Computed values

Within DFT-r2SCAN, As on O's site in monoclinic ZrO2 (P21/c) (threefold O site, charge +5, As relaxed off the site, like an interstitial beside a vacancy) is found to have a shortest As–O distance among the neighbors of As and of its initial site of 1.80 Å, a longitudinal spring constant between arsenic and its nearest oxygen atom among the neighbors of its relaxed and initial positions of 14.8 eV/Å², an As–O distance for the 2nd nearest O atom among the neighbors of As and of its initial site of 1.82 Å, an As–O stretching force constant for the 2nd nearest O atom among the neighbors of As and of its initial site of 13.3 eV/Å², an interatomic distance from As to its 3rd nearest O among the neighbours of As and of its original site of 1.90 Å and an As–O stretching force constant for the 3rd nearest O among the neighbors of As and of its initial site of 5.3 eV/Å².